First-principles data

Formula & Symmetry & Case & Functional & Result \\
\hline
YPd2B2C & I4/mmm & - & r2SCAN & shear modulus 65.6 GPa; modulus of elasticity in tension 176 GPa; Poisson's ratio 0.34; D_calc 7.33 g/cm^3; bulk modulus B 183 GPa; universal anisotropic index 0.64 \\
tetragonal Ir3FeSc4 & I4/mmm & 193Ir nuclear gamma resonance (NGR) spectrum & r2SCAN & site-averaged isomer shift δ_IS (rel. to Ir metal) 1.44 mm/s \\